With r2SCAN, we obtain for a sheet of Hf3S5Te an E_vac − E_VBM of 6.16 eV. With PW91, we obtain for the (10-10) surface of Pb2CdS2Se (space group P-3m1) (3.6 Å film) an E_vac − E_VBM of 4.49 eV. With PBE0@PBE, we obtain for GaAl2In3N6 (010) (space group Cm) (10.0-Å-thick slab) an E_vac − E_VBM of 6.41 eV. With HSE06@PBE, we obtain for the (100) surface of stishovite (silica) (6.3-Å-thick slab) an E_vac − E_VBM of 10.09 eV. As measured, SiO2 (amorphous) has an ionisation energy of 9.4 eV. With LAK, we obtain for 3C-gallium phosphide (110) (11.7-Å-thick slab) an E_vac − E_VBM of 5.75 eV. Experimentally, it has an ionisation energy of 5.98 eV (single crystal, (110) face, 1x1 surface). With LDA, we obtain for SnPb2SSe2 (11-20) (space group P3m1) (6.5-Å-thick slab) an E_vac − E_VBM of 4.83 eV. Calculations on wurtzite boron phosphide (10-10) (13.8-Å-thick slab) with rSCAN yield an E_vac − E_VBM of 5.14 eV. Calculations on ZnLiKS2 (100) (space group I-4m2) (3.9-Å-thick slab) with PBE yield an E_vac − E_VBM of 4.86 eV. With PBE, we obtain for a sheet of ZrPt3SeS7 (remark: doubtful) an E_vac − E_VBM of 6.24 eV. Calculations on the (110) surface of HfSiO4 (space group I41/amd) (4.7 Å film) with PBE yield an E_vac − E_VBM of 7.83 eV. Calculations on the (100) surface of HfO2 (hafnium oxide) (space group P4_2/nmc) (3.6-Å-thick slab) with PBEsol yield an E_vac − E_VBM of 6.24 eV. With r2SCAN, we obtain for Hg2SeTe (11-20) (space group P3m1) (9.1-Å-thick slab) an E_vac − E_VBM of 5.52 eV. With PBE, we obtain for Ge5SiC2 (11-20) (space group P3m1) (7.2-Å-thick slab) an E_vac − E_VBM of 4.59 eV. With PBEsol, we obtain for Ga2NP (11-20) (space group P3m1) (3.5-Å-thick slab) an E_vac − E_VBM of 5.50 eV. Calculations on a sheet of In2SeS (space group R3m) (4-layer slab) with HSE06@PBE (remark: doubtful) yield an E_vac − E_VBM of 6.31 eV. Calculations on MgCdSSe (11-20) (space group P3m1) (6.3-Å-thick slab) with HSE06@PBE yield an E_vac − E_VBM of 6.79 eV.